First-principles data

- tetragonal NpAsTe (P4/nmm): LDA magnetic moment per atom 1.18 μB/atom
- monoclinic Cr3Te2Se2 (C2/m), AFM, alternating (010) planes: HSE06 theoretical band-gap energy 0.00 eV
- orthorhombic CI3F (Pnma): r2SCAN+D3(BJ) theoretical band-gap energy 2.03 eV
- rhombohedral Sr2AuO2I (R-3m), fixed Ba2AuO2I cell: r2SCAN theoretical band-gap energy 2.74 eV
- trigonal NiAg4Al5 (P3m1), under biaxial strain of -3% in the (0001) plane, other dimensions fixed: r2SCAN mean distance to the closest neighbouring atom 2.643 Å, shortest center-to-vertex distance in the Al coordination polyhedron 2.416 Å, distance from Al to its farthest first-shell neighbor 2.794 Å
- triclinic In3B3P2Sb3As (P1): PBEsol E_f 0.30 eV/atom
- rhombohedral IrYF6 (R-3): HSE06 theoretical band-gap energy 4.44 eV
- tetragonal V2MoSi2 (P4/mbm): PBEsol lowest optical phonon frequency at Γ (imaginary shown as negative) 118.0 1/cm
- rhombohedral CoSnF6 (R-3): PBEsol E_f -2.17 eV/atom
- cubic MnCo7 (Fm-3m): WC magnetic moment per atom 1.36 μB/atom
- orthorhombic Rh5Al3 (Cmmm), biaxially strained by -1% in the (010) plane: HSE06 V/N 13.2 A^3/atom
- tetragonal Fe2PtAl3 (P4/mmm), [100] axis strained uniaxially by -1%: PET-OMat-S (machine-learned potential) energy difference ΔE with respect to the unstrained lattice 0.551 meV atom⁻¹, uniaxial normal stress (compression negative) -1.419 GPa
- tetragonal Li2RaGeSe4 (I-42m): PBEsol theoretical minimum direct band gap 1.305 eV
- tetragonal Rb2SnClBr5 (I4mm): rSCAN (remark: doubtful: it includes the strain energy of another functional's geometry) E_f -1.54 eV/atom
- rhombohedral BaAgBr6 (R-3m): PBEsol D(E) averaged from about 0.2 eV below to about 0.2 eV above EF 0.352 states/eV per atom
- K2PdH3Cl (Amm2): PBEsol (remark: doubtful) hole conductivity effective mass (directional harmonic mean) 0.888 m_e